Simulation summary

According to rev-vdW-DF2, O2-for-S substitution in a suspended 2H-MoS2 monolayer (remark: not checked against measurements) has a formation energy in the neutral charge state with gas-phase O2 and α-S as references of -1.92 eV. According to HSE06, an out-of-plane pair of neighboring N_Se substitutions in unsupported monolayer 2H-WSe2 (remark: not checked against measurements) has an E_f(q = 0), N2 gas and solid Se references of 3.05 eV.